Simulation summary

We ran TASK on W substituting for Hf near the a-HfO2/a-SiO2 interface (site in the amorphous HfO2 film, 0.3 Å off interface 2, CN = 7 (O)) (remark: one site in one model; includes a wider rearrangement of the stack; not converged with the cell's size; the same calculation in HSE06 missed its lab check) and found that its (-1/-2) charge transition level above the VBM of amorphous HfO2 is 3.12 eV and its (-2/-3) charge transition level above the VBM of amorphous HfO2 is 3.97 eV.